| Crystal | Case | Functional | Remark | log10 of the barrier-crossing rate in s⁻¹ per vacant site from the gas phase at 400 °C and 1 Torr | log10 of the barrier-crossing rate in s⁻¹ per vacant site from the gas phase at 600 °C and 1 Torr | log10 of the barrier-crossing rate in s⁻¹ per vacant site from the gas phase at 800 °C and 1 Torr | log10 of the barrier-crossing rate in s⁻¹ per vacant site from the gas phase at 1000 °C and 1 Torr | Common logarithm of the rate coefficient in s⁻¹ for reaction from the adsorbed state at T = 400 °C |
|---|---|---|---|---|---|---|---|---|
| H/Si(111) | reaction AsH3(g) + H* → AsH2* + H2(g) (exchange with a surface group; the two bonds swap partners) at a surface Si atom, 1.15 nm² cell | transition-state theory on HSE06-D3(BJ)//r2SCAN+rVV10 | not checked against measurements | -10.1 | -7.0 | -5.0 | -3.6 | -2.4 |